Computed values

r2SCAN meta-GGA gives Pt2NiHf3 [C2/c, no. 15] a bulk modulus of 180 GPa.
r2SCAN+rVV10 gives SnMg2I6 [R3m, no. 160] a bulk modulus of 17 GPa.